Calculated properties

Sc2MoN2O2 (P-6m2) (on the lattice of Y2MoN2O2) was studied in PBEsol, where its density of states within about 0.2 eV of the Fermi energy equals 0.278 states/eV per atom and its largest on-site spin moment equals 0.675 μB.